Simulation summary

Formula	Symmetry	System	Theory	Remark	Result
InGaZnO4	P2/m	Ag dopant on a Ga site, Ga and Zn ordered in rows, charge -2, atom: O with 1 Ga at 1.81 Å, 2 Zn at 1.90 to 2.05 Å and 1 Ag at 2.29 Å, 2.3 Å from the defect	HSE06 ΔSCF on r2SCAN geometries	such values missed their lab check	O 1s XPS chemical shift vs. the equivalent site in the defect-free crystal -1.55 eV; O 1s XPS chemical shift vs. the mean of all oxygen sites in the defect-free crystal -1.28 eV
amorphous ZrO2/amorphous Al2O3 heterostructure	-	O atom (bonded to 3 Al at 1.75 to 1.93 Å; 1.2 Å from the defect's centre; 3.2 Å into the amorphous Al2O3 from the interface) at an O vacancy (charge +2; 3.1 Å into the amorphous Al2O3 from the interface) in a stack	PBEsol ΔSCF on HSE06 geometries	atoms' shifts narrowly missed their lab check; one small model of the interface; includes a wider rearrangement of the stack; atoms move off their sites; the defect has rebonded away from its first site	O 1s core-level shift relative to the same atom in the defect-free structure 1.16 eV; O 1s binding-energy shift excluding final-state screening, vs. the same atom with no defect 1.15 eV; core-hole screening contribution to the O 1s shift with respect to the same atom in the absence of the defect 0.01 eV
monoclinic ZrO2	P2_1/c	complex formed by a Ge dopant on a Zr site and an interstitial F atom, charge -1, on the O site with 3 Zr at 2.05 to 2.16 Å, atom: O with 1 Ge at 1.83 Å and 3 Zr at 2.26 to 2.44 Å, 1.8 Å from the defect	r2SCAN ΔSCF	such values missed their lab check	O 1s XPS chemical shift vs. the equivalent site in the defect-free crystal 0.55 eV; O 1s XPS chemical shift vs. the mean of all oxygen sites in the defect-free crystal 0.77 eV; O 1s initial-state CLS vs. the equivalent site in defect-free bulk 0.49 eV; ΔEB(O 1s) due to final-state effects (vs. the same site in the pristine host) 0.06 eV
0.5 ML O(3-fold hollow)/Mo(110)-(2×1)	-	O atom (bonded to C, and to Mo of the surface) of intact adsorbed CoCp(CO)2, coverage 0.89 per nm²	r2SCAN ΔSCF on r2SCAN+rVV10 geometries	not checked against measurements	core-level O 1s binding-energy shift (relative to O bonded to C in gaseous CoCp(CO)2, after adding the adsorbate-free surface's work function) -2.62 eV; initial-state part of the O 1s shift (relative to O bonded to C in gaseous CoCp(CO)2, after adding the adsorbate-free surface's work function) 0.59 eV; final-state (screening) part of the O 1s shift (relative to O bonded to C in gaseous CoCp(CO)2, after adding the adsorbate-free surface's work function) -3.21 eV
amorphous In-Ga-Zn oxide (In:Ga:Zn = 3:1:2)	-	O atom (neighbours In at 2.12 Å (which has 4 O), In at 2.17 Å (5 O), Zn at 2.18 Å (4 O), In at 2.22 Å (5 O); 2.54 Å from the defect) at interstitial H (charge -1; as H on metal; nearest metals Zn at 1.8 Å, In at 1.8 Å, Ga at 2.3 Å, Zn at 2.6 Å and In at 3.5 Å)	r2SCAN ΔSCF	not checked against measurements; a learned potential made the glass; usually not the lowest form at this charge; without the cell's charged background, about 0.2 eV higher per unit of positive charge	core-electron binding energy shift ΔCEBE of O 1s from the O mean in the defect-free film -0.27 eV
alpha-Al2O3	R-3c	interstitial Rh atom, charge -1, atom: O with 4 Al at 1.85 to 2.33 Å, 1 Rh at 2.00 Å and 2 O at 2.17 to 2.34 Å, part of the defect	r2SCAN ΔSCF	such values missed their lab check	O 1s core-level shift relative to the perfect crystal -1.64 eV; initial-state O 1s binding-energy shift with respect to the pristine crystal -1.12 eV; final-state relaxation contribution to the O 1s BE shift from the perfect-lattice value -0.52 eV
amorphous indium zinc oxide with an atomic In:Zn ratio of 5:1	-	O atom (neighbours In at 2.06 Å (which has 6 O), In at 2.09 Å (5 O), In at 2.11 Å (6 O); 2.67 Å from the defect) at an O vacancy holding one H (charge -1; as H on metal; the missing O was bonded to 3 In; nearest metals In at 1.9 Å, In at 2.0 Å, In at 2.4 Å, In at 2.7 Å and Zn at 4.0 Å)	r2SCAN ΔSCF	not checked against measurements; a learned potential made the glass; the structure isn't a minimum in HSE06; it may ionize in a larger cell; metals trap two of the electrons, and in HSE06 such forms are almost never as stable as charge +1; without the cell's charged background, about 0.2 eV higher per unit of positive charge	core-electron binding energy shift ΔCEBE of O 1s from the O mean in the defect-free film -0.93 eV
SiO2 on Si0.5Ge0.5(001) strained to Si	-	O atom (bonded to 2 Si at 1.62 to 1.65 Å with an angle of 134°; 3.0 Å from the defect's centre; 1.4 Å into the amorphous SiO2 from the interface) at a Si dangling bond (backed by two Si and one Ge, a centre of the Pb family) with B in place of the Si (charge 0; 1.2 Å into the Si0.5Ge0.5 from the interface) in a stack	PBEsol ΔSCF on HSE06 geometries	atoms' shifts narrowly missed their lab check; one small model of the interface; the alloy is an ordered stand-in	O 1s chemical shift from the average binding energy in the bulk-like region of the amorphous SiO2 in the absence of the defect -0.93 eV; ΔE_init(O 1s) relative to the mean binding energy inside defect-free a-SiO2 -0.07 eV; final-state contribution to the O 1s core-level shift relative to the mean line inside defect-free amorphous SiO2 -0.86 eV
orthorhombic-phase (100) Hf0.5Zr0.5O2 on top of a-SiO2	-	O atom (bonded to 2 Zr at 2.01 to 2.20 Å and 1 Hf at 2.11 Å; 3.0 Å from the defect's centre; 1.8 Å into the orthorhombic Hf0.5Zr0.5O2 from the interface) at an O vacancy (charge -1; spin moment 1 μB; 0.3 Å into the orthorhombic Hf0.5Zr0.5O2 from the interface) in a stack	r2SCAN ΔSCF on HSE06 geometries	atoms' shifts narrowly missed their lab check; one small model of the interface; the alloy is an ordered stand-in; the mean of any spin-split line	O 1s core-level shift relative to the same atom in the defect-free structure -0.25 eV
amorphous HfO2/amorphous SiO2 heterostructure	-	O atom (bonded to 1 Si at 1.64 Å and 2 Hf at 2.19 to 2.22 Å; 4.5 Å from the defect's centre; 0.9 Å into the amorphous HfO2 from the interface) at an O vacancy (charge 0; 3.1 Å into the amorphous SiO2 from the interface) in a stack	PBEsol ΔSCF on HSE06 geometries	atoms' shifts narrowly missed their lab check; one small model of the interface	O 1s core-level shift relative to the same atom in the defect-free structure -0.03 eV; O 1s binding-energy shift excluding final-state screening, vs. the same atom with no defect 0.00 eV; core-hole screening contribution to the O 1s shift with respect to the same atom in the absence of the defect -0.03 eV
amorphous In-Ga-Zn oxide (In:Ga:Zn = 1:1:4)	-	O atom (neighbours Zn at 1.83 Å (which has 3 O), Zn at 1.92 Å (4 O), In at 2.12 Å (6 O), Zn at 2.50 Å (5 O); 3.26 Å from the defect) at an O vacancy holding one H (charge +1; as H on metal; the missing O was bonded to 1 In and 2 Zn; nearest metals Zn at 1.8 Å, In at 2.0 Å, Zn at 3.0 Å, Zn at 3.1 Å and Ga at 3.1 Å)	HSE06 ΔSCF on r2SCAN geometries	not checked against measurements; a learned potential made the glass; without the cell's charged background, about 0.2 eV higher per unit of positive charge	core-electron binding energy shift ΔCEBE of O 1s from the O mean in the defect-free film 0.13 eV
SiO2 on (001) silicon (model 2)	-	O atom (bonded to 2 Si at 1.62 to 1.73 Å with an angle of 126°; 2.3 Å from the defect's centre; 0.4 Å into the Si from the interface) at interstitial H (charge -1; 2.5 Å into the Si from the interface) in a stack	HSE06 ΔSCF	atoms' shifts narrowly missed their lab check; one small model of the interface; includes this model's interface dipole	O 1s chemical shift from the average binding energy in the bulk-like region of the amorphous SiO2 in the absence of the defect -2.41 eV
bixbyite In2O3	Ia-3	F on O's site next to a vacancy of O, charge +1, atom: O with 4 In at 2.13 to 2.27 Å, 2.7 Å from the defect	r2SCAN ΔSCF	such values missed their lab check	O 1s core-level shift relative to the perfect crystal 0.43 eV; initial-state O 1s binding-energy shift with respect to the pristine crystal 0.80 eV; final-state relaxation contribution to the O 1s BE shift from the perfect-lattice value -0.37 eV
silicon (100) surface in the 2×1 reconstruction with one hydrogen atom bonded to each dimer atom	-	O atom (in Cl2HMoO; bonded to Mo) of reacted MoO2Cl2 (split into Cl2HMoO (with H from the slab, on Si) and O (on Si)), coverage 0.85 per nm²	PBEsol ΔSCF on r2SCAN+rVV10 geometries	not checked against measurements; other products may be lower; less sure, as electrons probably drifted into a level that the hole pulls down	O 1s core-level shift (CLS) from the line of O bound to Mo in gas-phase MoO2Cl2 -2.53 eV
clean (111) surface of rhodium	-	O atom (in CO; bonded to C) of reacted COS (split into CO (on Rh) and S (on Rh)), coverage 1.01 per nm²	RPBE ΔSCF on r2SCAN+rVV10 geometries	not checked against measurements; other products may be lower	O 1s XPS chemical shift referenced to O bonded to C in the free COS molecule after addition of the adsorbate-free surface's work function -4.96 eV
TiN(001)/amorphous Al2O3/TiN(001) with an excess of 5.2 O atoms nm⁻²	-	O atom (bonded to 2 Al at 1.78 to 1.80 Å and 1 Ti at 2.03 Å; 3.0 Å from the defect's centre; 2.1 Å into the amorphous Al2O3 from the electrode's outer plane) at an N vacancy (in the electrode's outer plane) in a stack	r2SCAN ΔSCF	atoms' shifts narrowly missed their lab check; one small model of the interface; the stack has a lower, rebuilt form; includes a wider rearrangement of the stack; atoms move off their sites; the shift's zero is unsure by a few tenths of an eV	EB(O 1s) − ⟨EB⟩(O 1s in defect-free amorphous Al2O3, 3–5.5 Å from the metal) 0.40 eV
amorphous In-Ga-Zn oxide (In:Ga:Zn = 1:3:6)	-	O atom (neighbours Ga at 1.76 Å (which has 3 O), In at 2.08 Å (5 O), Zn at 2.11 Å (4 O); 3.23 Å from the defect) at an O vacancy (charge +2; the missing O was bonded to 2 Ga and 2 Zn; nearest metals Zn at 2.4 Å, Ga at 2.4 Å, Zn at 2.5 Å, Ga at 3.0 Å and Zn at 3.1 Å)	LAK ΔSCF on r2SCAN geometries	not checked against measurements; a learned potential made the glass; without the cell's charged background, about 0.2 eV higher per unit of positive charge	core-electron binding energy shift ΔCEBE of O 1s from the O mean in the defect-free film 0.33 eV
amorphous Al2O3/amorphous InGaZnO4 heterostructure	-	O atom (bonded to 1 Ga at 1.92 Å, 2 Zn at 1.99 to 2.17 Å and 1 In at 2.29 Å; 2.4 Å from the defect's centre; 5.0 Å into the amorphous InGaZnO4 from the interface) at an O vacancy (charge +2; 6.4 Å into the amorphous InGaZnO4 from the interface) in a stack	PBEsol ΔSCF on HSE06 geometries	atoms' shifts narrowly missed their lab check; one small model of the interface; includes a wider rearrangement of the stack; atoms move off their sites; the defect has rebonded away from its first site	O 1s core-level shift relative to the same atom in the defect-free structure 1.06 eV; O 1s binding-energy shift excluding final-state screening, vs. the same atom with no defect 1.24 eV; core-hole screening contribution to the O 1s shift with respect to the same atom in the absence of the defect -0.18 eV
cassiterite (SnO2)	-	complex formed by a Ga dopant on a Sn site and a Nb dopant on a Sn site, charge 0, atom: O with 1 Nb at 1.92 Å, 1 Sn at 2.09 Å and 1 Ga at 2.17 Å, 1.9 Å from the defect	r2SCAN ΔSCF	such values missed their lab check	O 1s core-level shift relative to the perfect crystal -0.05 eV; initial-state O 1s binding-energy shift with respect to the pristine crystal 0.25 eV; final-state relaxation contribution to the O 1s BE shift from the perfect-lattice value -0.30 eV
a-SiO2/1L-MoS2 heterostructure	-	O atom (bonded to 1 Si at 1.54 Å; 0.0 Å from the defect's centre; 0.7 Å into the amorphous SiO2 from the interface) at an O dangling bond (backed by one Si) (charge -1; 0.7 Å into the amorphous SiO2 from the interface) in a stack	HSE06 ΔSCF on HSE06+D3(BJ) geometries	atoms' shifts narrowly missed their lab check; one small model of the interface	O 1s chemical shift from the average binding energy in the bulk-like region of the amorphous SiO2 in the absence of the defect -5.29 eV
amorphous HfO2 bearing 6.7 OH groups per square nanometer	-	O atom (bonded to C and Hf, and to Hf of the surface; accepting an H bond from O; one of 3 alike) of intact adsorbed Hf(OMe)4, coverage 0.84 per nm²	PBEsol ΔSCF on r2SCAN+rVV10 geometries	not checked against measurements; one small patch, and a learned potential made the glass	O 1s binding energy shift relative to O bonded to C and Hf in gas-phase Hf(OMe)4 -1.05 eV
beta-Ga2O3	C2/m	C on O's site next to interstitial Ga, charge +1, on the Ga site with 4 O at 1.84 to 1.87 Å and the O site with 3 Ga at 1.84 to 1.94 Å, atom: O with 4 Ga at 1.90 to 2.05 Å, 2.0 Å from the defect	HSE06 ΔSCF on r2SCAN geometries	such values missed their lab check	O 1s XPS chemical shift vs. the equivalent site in the defect-free crystal 0.86 eV; O 1s XPS chemical shift vs. the mean of all oxygen sites in the defect-free crystal 0.63 eV
α-cristobalite SiO2(101) with 4.9 Q³ silanols/nm²	-	O atom (in C2H6AlO3; bonded to 2 O) of the adsorbed product of the step O-AlMe2* + O3 → O-AlMe(CH2-OOOH)* (earlier: AlMe3 monomer binds at O-H and loses Me as CH4), coverage 0.61 per nm²	PBEsol ΔSCF on r2SCAN+rVV10 geometries	not checked against measurements; the product may have lower forms; less sure, as electrons probably drifted into a level that the hole pulls down	core-level O 1s binding-energy shift (relative to O bonded to 2 O in gaseous O3) -6.83 eV
amorphous In-Ga-Zn-O (In:Ga:Zn = 2:1:1)	-	O atom (neighbours Ga at 1.85 Å (which has 4 O), Ga at 1.97 Å (5 O), In at 2.13 Å (6 O); 2.36 Å from the defect) at an O vacancy holding one H (charge +1; as H on metal; the missing O was bonded to 2 Ga and 1 Zn; nearest metals Ga at 1.9 Å, Zn at 1.9 Å, Ga at 2.4 Å, Ga at 2.4 Å and Ga at 3.4 Å)	LAK ΔSCF on r2SCAN geometries	not checked against measurements; a learned potential made the glass; without the cell's charged background, about 0.2 eV higher per unit of positive charge	core-electron binding energy shift ΔCEBE of O 1s from the O mean in the defect-free film 0.34 eV